DFT results

the reaction SiH3CH2CHCH2* → CH2CHCH2* + SiH3* on Ni/Si-terminated NiSi(010) (axes b < a < c) | harmonic transition-state theory on rev-vdW-DF2 (remark: this method missed its lab check on barriers; a pose with a barely broken bond is lower; a much lower path may exist) | log₁₀(k_−1/s⁻¹), reverse step, per site with θ = 1 for each reacting adsorbate, T = 300 °C 2.8